DFT results

| crystal | symmetry | case | theory | remark | result |
|---|---|---|---|---|---|
| low quartz (silicon(IV) oxide) | - | nearest-neighbor B_Si–C_O pair, in its lowest form at each charge | DFT-HSE06 | not checked against measurements | relaxation volume for q = +1, EF at the VBM -25.8 Å^3; relaxation volume for q = +1, EF at the CBM -9.0 Å^3; formation energy shift per percent of tensile biaxial (001) strain, q = +1, at EF = EV 188 meV/%; strain derivative of the defect formation energy for uniaxial stress along [100] (tensile strain positive), charge state +1, EF at the VBM, minimum over defect orientations 43 meV/%; maximum strain derivative of the defect formation energy over orientations, uniaxial tension along [100], charge state +1, Fermi level at the VBM 180 meV/% |
| reaction NbCl2(g) + e⁻ → NbCl⁻(g) + Cl(g) | - | - | ωB97M-V//ωB97X-D3(BJ) | not checked against measurements; a ground state's spin is unsure | reaction threshold energy from thermochemistry at 0 K 3.99 eV |
| Mo in place of one Al atom in the top plane of the Al-terminated θ-CuAl2(001) surface | - | Mo relaxes off the site | BEEF-vdW on rescaled rev-vdW-DF2 geometries | the same calculation in rev-vdW-DF2 missed its lab check on pure metals; run without spin, though it may be magnetic | substitution energy E_sub (Mo on the Al site, elemental solid reference states) 1.07 eV; E_segr from a like site at 4.7 Å depth to this site (negative if exothermic) 0.45 eV |
| isolated neutral Ga–Sr diatomic system | - | lowest electronic state found | scalar-relativistic r2SCAN | - | excitation energy from the lowest to the next electron configuration found at 1.3 Å 0.65 eV; excitation energy from the lowest to the next electron configuration found at 1.4 Å 0.54 eV; excitation energy from the lowest to the next electron configuration found at 1.5 Å 0.41 eV; excitation energy from the lowest to the next electron configuration found at 1.6 Å 0.26 eV; excitation energy from the lowest to the next electron configuration found at 1.8 Å 0.09 eV; excitation energy from the lowest to the next electron configuration found at 2 Å 0.48 eV |
| reaction ScO(OH)(g) → Sc(OH)(g) + O(g) | - | - | ωB97M-V//ωB97X-D3(BJ) | not checked against measurements; spin-contaminated | ΔE_diss(0 K) 6.54 eV |
| vapor-phase oxidative addition (OA) step Ru(CH2CHCHCH2)(CO)2 + SiH2Cl2 → Ru(CH2CHCHCH2)(SiH2Cl)Cl(CO)2 | - | - | transition-state theory with Eckart tunneling on PW6B95-D3(BJ)//ωB97X-D3(BJ) | the same calculation in ωB97M-V missed its lab check on rates; overstated, as the saddle lies below the reactants; may be far slower at low pressure | decadic logarithm of the reaction rate constant in cm³ per molecule per second at 100 °C in the high-pressure limit -14.7; decadic logarithm of the reaction rate constant in cm³ per molecule per second at 200 °C in the high-pressure limit -15.0; decadic logarithm of the reaction rate constant in cm³ per molecule per second at 300 °C in the high-pressure limit -15.1; decadic logarithm of the reaction rate constant in cm³ per molecule per second at 400 °C in the high-pressure limit -15.2 |
| diamond cubic elemental silicon | - | nearest-neighbor Se_Si–V_Si pair, charge -1, spin 1/2, about Cs symmetry, nucleus: Si with 4 Si at 2.36 to 2.40 Å, 4.12 Å from the atom with the most spin, mean of 2 alike | r2SCAN on HSE06 geometries | sensitive to the k-mesh; rough, as it's sensitive to the k-mesh; the isotropic part lacks core polarization | isotropic ²⁹Si hyperfine parameter A_iso -31.1 MHz; axial spin-dipolar term b of the ²⁹Si A-tensor (A∥ = a_iso + 2b) -3.87 MHz |
| amorphous InGaZnO4 | - | O atom (neighbours Zn at 1.94 Å (which has 5 O), Zn at 1.95 Å (4 O), In at 2.08 Å (4 O); 3.11 Å from the defect) at an O vacancy holding one H (charge 0; as H on metal; the missing O was bonded to 1 In, 1 Ga and 1 Zn; nearest metals Ga at 1.8 Å, In at 2.0 Å, Zn at 2.5 Å, Zn at 2.8 Å and Ga at 3.6 Å) | DFT-r2SCAN | not checked against measurements; a learned potential made the glass; it may ionize in a larger cell; this form is never the stable one in HSE06 | A_iso(¹⁷O) -65.0 MHz; principal value of A(¹⁷O) with the smallest magnitude -48.0 MHz; intermediate-magnitude principal component of the oxygen-17 hyperfine interaction -48.0 MHz; largest-magnitude principal value of the ¹⁷O hyperfine tensor -100 MHz |
| CsCl-type IrAl | - | r2SCAN structure | DFT-HSE06 | - | Fermi velocity averaged over the Fermi surface 9.92 ×10⁵ m/s |
| wurtzite AlN with Mg on 8.33% of the cation sites and Hf on 8.33% of the cation sites | - | (0001) film at -2% biaxial strain, one quasi-random Al40Mg4Hf4N48 cell | DFT (LDA) | the same calculation in r2SCAN+rVV10 missed its lab check | basal-plane high-frequency permittivity ε∞,11, 3 ∥ c 4.79; ε∞ parallel to c 5.09 |
| H loss from cyclo[CH2CH2CH2CH2CH2]* to the surface, giving cyclo[CH2CH2CH2CH2CH]* + H*, on Ir(111) | - | - | optB88-vdW//rev-vdW-DF2 | not checked against measurements | surface reaction energy ΔE, each adsorbate in its own cell -0.07 eV |
| gas-phase DEA reaction e⁻ + GeBr → Ge + Br⁻ | - | - | PBE0-D3(BJ)//ωB97X-D3(BJ) | not checked against measurements; an atom's spin-orbit lowering may be too small | reaction threshold energy from thermochemistry at 0 K 0.31 eV |
| hexagonal lanthanum sesquioxide | - | point defect C_La, charge +3, spin 1, about C1 symmetry, nucleus: C with 3 O at 1.28 to 1.31 Å and 2 La at 3.10 to 3.21 Å, part of the defect, 3.82 Å from the atom with the most spin | PBEsol on HSE06 geometries | a lower, rearranged state exists; not fully relaxed | A_iso(¹³C) -2.36 MHz; axial component b of the carbon-13 hyperfine tensor (A∥ = a + 2b) 0.41 MHz; N↑ − N↓ in the atom's Voronoi cell -0.001 electrons |
| tetragonal BaNi2P2 | I4/mmm, No. 139 | r2SCAN structure | r2SCAN + Boltzmann transport with a constant mean free path | this method missed its lab check; the bands' parts of the mean Hall coefficient nearly cancel, so unequal scattering could change even its sign; so anisotropic that a polycrystal's value can lie far from the mean | nH(295 K) from the magnitude of the mean Hall coefficient 10.8 ×10²² cm⁻³; μH(295 K) per nm of mean free path 0.552 cm² V⁻¹ s⁻¹ |
| SiMe2Cl2 adsorbed on fluorinated monoclinic HfO2(-111), with 18.3 F per nm² | - | coverage 0.76 per nm², intact | r2SCAN+rVV10 | the surface is metastable, as it has a lower form | minimum Cl-Hf distance between adsorbate Cl and surface Hf 3.26 angstrom; maximum adsorption-induced Si–Cl bond length change 0.048 angstrom |
| atomic N adsorbed on bare anatase TiO2(101) | - | coverage 0.86 per nm² | RPBE-D3//r2SCAN+rVV10 | not checked against measurements | E_slab+ads − E_slab − E_ads,free -1.83 eV; adsorption energy referenced to half a gas-phase N2 molecule 3.23 eV |
| gaseous C2F5 | - | name: pentafluoroethyl radical | ωB97X-D3(BJ) | - | shortest C–F bond length 1.319 angstrom; maximum C–F bond length 1.343 angstrom; R_C–C 1.522 angstrom |
| β-Si3N4(0001) with OH at 6.0 × 10¹⁴ cm⁻² and NH at 6.0 × 10¹⁴ cm⁻² | - | ordered monolayer of the aminosilane C16H21NSi (O-H* + R-SiMe2(NMe2) → O-SiMe2R* + HNMe2, R = biphenyl-4-yl), 2 molecules per nm², 1 per cell | optB88-vdW on rev-vdW-DF2 geometries | not checked against measurements | grafting energy per molecule from the vapour onto the ungrafted surface (favourable when negative) -1.71 eV |
| tetragonal MgAl2 | I41/amd, No. 141 | r2SCAN structure | PBEsol + Boltzmann transport with a constant mean free path | the same calculation in r2SCAN missed its lab check | ordinary low-field Hall coefficient RH for B ∥ a at 295 K (negative for electrons) 0.066 ×10⁻¹⁰ m³/C; ordinary Hall coefficient R0 in the low-field limit (T = 295 K, H ∥ c, negative for electrons) -0.766 ×10⁻¹⁰ m³/C; ordinary RH at 295 K (low-field limit, directional average, negative if electron-like) -0.212 ×10⁻¹⁰ m³/C |
| gas-phase dissociation ScCl3(NHMe2)⁻ → ScCl3⁻ + HNMe2 | - | - | ωB97M-V//ωB97X-D3(BJ) | not checked against measurements | dissociation energy (T = 0 K) 0.52 eV |
| H2O on Ge(110) terminated by one H atom per surface Ge atom | - | coverage 0.74 per nm², intact | r2SCAN+rVV10 | not checked against measurements | E_slab+ads − E_slab − E_ads,free -0.15 eV |
| bare α-Al2O3(0001) | - | surface O atom (bonded to H and 3 Al; donating an H bond to O; 0.1 Å below the adsorbate-free surface's top heavy atom) beside reacted EtCOOH (split into C3H5O2 (on Al) and H (on O)), coverage 0.73 per nm² | r2SCAN on r2SCAN+rVV10 geometries | other products may be lower | atoms-in-molecules (AIM) charge on O in the ground state -1.59 e; Bader atomic charge q(O) in the core-hole final state, hole charge counted -0.94 e |
| reaction SiHFClBr(g) + e⁻ → SiFClBr⁻(g) + H(g) | - | - | ωB97M-V//ωB97X-D3(BJ) | not checked against measurements | reaction threshold energy from thermochemistry at 0 K 0.97 eV |
| gaseous ZrS | - | name: zirconium monosulfide | ωB97M-V//ωB97X-D3(BJ) | a ground state's spin is unsure; spin-contaminated | electronic energy of the triplet state with respect to the singlet state 0.11 eV |